First-principles data

Compound, Symmetry, Case, Method, Result
rhombohedral Po₂S, R3m, -, DFT-HSE06, theoretical energy gap 1.11 eV
TlGeTe3, R-3, -, r2SCAN+rVV10, enthalpy of formation -0.08 eV atom⁻¹
monoclinic EuTeS₃, P2₁/m, -, r2SCAN+D3, magnetic moment 1.38 μ_B/atom
cubic CoKF₃, -, "double counting: following, kelvin: 600", "PBEsol+DMFT at 600 K, paramagnetic", DMFT band gap in the paramagnetic phase 6.2 eV; largest persistent on-site moment along one axis in the paramagnetic DMFT solution 2.9 Bohr magnetons; maximum DMFT instantaneous local moment √⟨m_z²⟩ 2.93 Bohr magnetons